Simulation summary

1. NbCoPb [F-43m]: DFT-PBE Voigt–Reuss–Hill shear modulus 60.81 GPa, Hill-averaged Young's modulus 160.2 GPa, stiffness matrix element C11 266.5 GPa, stiffness matrix element C12 85.83 GPa, stiffness matrix element C44 46.42 GPa
2. baddeleyite (ZrO2): DFT-PBE (remark: doubtful: it includes the strain energy of another functional's geometry) enthalpy of formation -3.45 eV/atom; vs measured: formation enthalpy = -263.04 kcal/mol (α, monoclinic, single crystal, 298.15 K)
3. tetragonal SnP(100) slab, 11.5 Å film: PW91 work function 4.76 eV
4. theta-Al2O3(001) slab, 21.7 Å film: DFT-PBEsol (remark: doubtful: it includes the strain energy of another functional's geometry) surface energy γ 2.09 J m-2; vs measured: Al2O3 (phase not stated): mean surface energy = 0.905 J/m² (polycrystal)
5. Mg3Cd3S3Te2Se [P31m]: DFT (LDA) directionally averaged hole effective mass (harmonic mean) 0.428 mₑ, highest zone-center phonon frequency of the computed cell 353.5 cm^-1
6. CaLaAlO4 [I4mm]: HSE06@PBE computed minimum vertical band gap 5.316 eV
7. In [P63/mmc]: revPBE+D3(BJ) DOS within ~0.2 eV of E_F 0.475 states/eV per atom, Fermi-surface average of v_F 13.27 10⁵ m/s
8. In2NAs [P3m1], Cd-for-In substitution (4-fold site), 5.56% Cd: DFT-PBE DOS within ~0.4 eV of E_F 0.204 states/eV per atom